## Zr2TiN3 (P-3m1), F substituting for N (next to 3 Ti and 3 Zr), 16.7% F
PBEsol results
density of states within about 0.4 eV of the Fermi level: 0.442 states/eV per atom

## LaPt₂Si₂ (Cmme), In atom occupying a Si lattice site (5-fold site), 1 out of 12
PBEsol results
density of states within about 0.4 eV of the Fermi level: 0.480 states/eV per atom

## CaCu5-type Cu₅Sr (P6/mmm), Zr atom occupying a Sr lattice site, with 25% zirconium
LDA results
density of states within about 0.4 eV of the Fermi level: 0.491 states/eV per atom

## breithauptite (NiSb) (P63/mmc), neutral Sb vacancy, 48-atom cell
r2SCAN results
density of states within about 0.4 eV of the Fermi level: 0.535 states/eV per atom

## Al₄CuRu (I422), Cd atom occupying an Al lattice site, with 6.25% cadmium
PBEsol results
density of states within about 0.4 eV of the Fermi level: 0.485 states/eV per atom

## C₄MoSi₃ (P3m1)
GFN1-xTB (tight binding) results
remark: doubtful: the average over energy may be far from the value at the Fermi level itself, and can even change the other way
density of states within about 0.4 eV of the Fermi level: 0.375 states/eV per atom

## CMoTi (P3m1), neutral interstitial Mo, 27-atom host supercell
PBEsol results
density of states within about 0.4 eV of the Fermi level: 0.468 states/eV per atom

## S₄Se₃TeTi₄ (P3m1)
LDA results
density of states within about 0.4 eV of the Fermi level: 0.337 states/eV per atom

## CuSn3O4 (P4mm)
vdW-DF results
remark: doubtful
density of states within about 0.4 eV of the Fermi level: 0.192 states/eV per atom

## Al₅Co₄Ti₃ (Pm), Mg atom occupying a Ti lattice site (site 3 of 3), 1 out of 6
PBEsol results
density of states within about 0.4 eV of the Fermi level: 0.717 states/eV per atom

## MoNbW (P3m1), Ag atom occupying a Mo lattice site, with 16.7% silver
vdW-DF results
density of states within about 0.4 eV of the Fermi level: 0.676 states/eV per atom

## (11-20)-oriented NiAs-type CrTe surface, t_film = 6.1 Å
LDA results
density of states within about 0.4 eV of the Fermi level: 0.673 states/eV per atom
spin polarisation near the Fermi level: 25.62 %
largest spin moment on one atom: 3.306 μB

## CuSe₄Zr₂ (I4₁/amd)
PBE results
density of states within about 0.4 eV of the Fermi level: 0.382 states/eV per atom

## Si4Ge3C (Pm)
BLYP results
density of states within about 0.4 eV of the Fermi level: 0.093 states/eV per atom

## CoNiPdPt (Pmmm), Al atom occupying a Ni lattice site, with 25% aluminum
r2SCAN results
density of states within about 0.4 eV of the Fermi level: 0.832 states/eV per atom
spin polarisation near the Fermi level: -64.27 %
net spin moment of the cell: 13.16 μB
largest spin moment on one atom: 2.213 μB

## Ge4Si3C (P3m1)
AM05 results
density of states within about 0.4 eV of the Fermi level: 0.109 states/eV per atom